Simulation summary

Formula, Case, Theory, Result
3C-SiC, "pair made of a B atom occupying a C lattice site and a B atom occupying a C lattice site, 3C polytype, charge -1, spin 1/2, about C2v symmetry, nucleus: C with 4 Si at 1.87 to 1.90 Å, 3.11 Å from the atom with the most spin, mean of 4 alike", hybrid DFT (HSE06), A_iso(¹³C) 1.63 MHz; axial component b of the carbon-13 hyperfine tensor (A∥ = a + 2b) 1.04 MHz; net unpaired spin inside the atomic Voronoi polyhedron 0.008 electrons; p-projected spin magnetization within the atom's PAW sphere 0.005 electrons
cubic diamond (C), "Ge–vacancy pair, charge +1, spin 1/2, about C2h symmetry, nucleus: C with 4 C at 1.53 to 1.55 Å, 2.44 Å from the atom with the most spin, mean of 4 alike", DD-PBE0 on HSE06 geometries, A_iso(¹³C) 8.23 MHz; axial component b of the carbon-13 hyperfine tensor (A∥ = a + 2b) 2.62 MHz; net unpaired spin inside the atomic Voronoi polyhedron 0.017 electrons